Calculated properties

ωB97X-D3(BJ) predicts that gaseous Fe(CO)4(CNMe)⁺ (doublet, cation of: tetracarbonyl(methyl isocyanide)iron) has an E_ZPE of 2.230 eV.
ωB97X-D3(BJ) predicts that gaseous IrF4⁻ (triplet, anion of: iridium tetrafluoride) has an E_ZPE of 0.198 eV, an ω_min (harmonic) of 169 cm-1 and an ω_max (harmonic) of 625 cm-1.
ωB97X-D3(BJ) predicts that gaseous GeCl3Br⁺ (doublet, cation of: bromotrichlorogermane) has an E_ZPE of 0.145 eV, an ω_min (harmonic) of 90 cm-1 and an ω_max (harmonic) of 544 cm-1.
ωB97X-D3(BJ) gives gaseous ZrF4⁺ (doublet, cation of: zirconium tetrafluoride) an E_ZPE of 0.204 eV, an ω_min (harmonic) of 68 cm-1 and an ω_max (harmonic) of 773 cm-1.
ωB97X-D3(BJ) gives gaseous CuCp(NMe3)⁻ (doublet, in loosely held pieces, anion of: (cyclopentadienyl)(trimethylamine)copper) (remark: the ion is at best metastable) an E_ZPE of 5.524 eV.
ωB97X-D3(BJ) gives gaseous Al(SiH3)Cl2⁻ (doublet, anion of: dichloro(silyl)aluminium) an E_ZPE of 0.731 eV, an ω_min (harmonic) of 81 cm-1 and an ω_max (harmonic) of 2146 cm-1.
ωB97X-D3(BJ) gives gaseous C2N2 (name: cyanogen) an E_ZPE of 0.455 eV, an ω_min (harmonic) of 254 cm-1 and an ω_max (harmonic) of 2511 cm-1.
ωB97X-D3(BJ) gives gaseous SnH2(SiH3)⁻ (singlet, anion of: dihydrido(silyl)tin) an E_ZPE of 0.958 eV, an ω_min (harmonic) of 135 cm-1 and an ω_max (harmonic) of 2112 cm-1.
ωB97X-D3(BJ) predicts that gaseous CF3NF2⁺ (doublet, cation of: pentafluoromethylamine) has an E_ZPE of 0.650 eV, an ω_min (harmonic) of 42 cm-1 and an ω_max (harmonic) of 1490 cm-1.
ωB97X-D3(BJ) predicts that gaseous Y(MeCp)⁺ (doublet, cation of: (methylcyclopentadienyl)yttrium) has an E_ZPE of 3.061 eV.
ωB97X-D3(BJ) gives gaseous Ti(OtBu)3⁺ (singlet, cation of: tris(tert-butoxo)titanium) an E_ZPE of 10.355 eV.
ωB97X-D3(BJ) gives gaseous In(SiH3)3 (name: tris(silyl)indium) an E_ZPE of 2.002 eV.
ωB97X-D3(BJ) predicts that gaseous SnMe2Cl2⁺ (doublet, cation of: dichlorodimethyltin) has an E_ZPE of 1.987 eV.
ωB97X-D3(BJ) gives gaseous In(allyl)3⁻ (doublet, anion of: tris(allyl)indium) an E_ZPE of 5.643 eV.
ωB97X-D3(BJ) gives gaseous Pd(O2CH)⁺ (singlet, cation of: (formato)palladium) an E_ZPE of 0.636 eV, an ω_min (harmonic) of 320 cm-1 and an ω_max (harmonic) of 3181 cm-1.
ωB97X-D3(BJ) gives gaseous GaMe2(CH2tBu) (name: dimethyl(neopentyl)gallium) an E_ZPE of 6.025 eV.
ωB97X-D3(BJ) gives gaseous InH2(OH) (name: dihydrido(hydroxo)indium) an E_ZPE of 0.684 eV, an ω_min (harmonic) of 392 cm-1 and an ω_max (harmonic) of 3907 cm-1.
ωB97X-D3(BJ) predicts that gaseous IrCp(CO)(N2)⁻ (doublet, in loosely held pieces, anion of: carbonyl(cyclopentadienyl)(dinitrogen)iridium) has an E_ZPE of 2.639 eV.
ωB97X-D3(BJ) gives gaseous MoCp(NO)⁺ (doublet, cation of: (cyclopentadienyl)(nitrosyl)molybdenum) an E_ZPE of 2.545 eV.
ωB97X-D3(BJ) gives gaseous Hthd⁻ (doublet, anion of: 2,2,6,6-tetramethyl-3,5-heptanedione (enol)) (remark: more diffuse functions might bind the anion more; the ion is at best metastable) an E_ZPE of 7.881 eV.
ωB97X-D3(BJ) gives gaseous SnCl3(OMe)⁺ (doublet, cation of: trichloro(methoxo)tin) an E_ZPE of 1.159 eV.
ωB97X-D3(BJ) gives gaseous Ru(CO)2⁺ (doublet, cation of: dicarbonylruthenium) an E_ZPE of 0.454 eV, an ω_min (harmonic) of 110 cm-1 and an ω_max (harmonic) of 2263 cm-1.
ωB97X-D3(BJ) gives gaseous CdI2 (name: cadmium diiodide) an E_ZPE of 0.035 eV.
ωB97X-D3(BJ) predicts that gaseous NHEt⁻ (singlet, anion of: ethylaminyl radical) has an E_ZPE of 2.069 eV.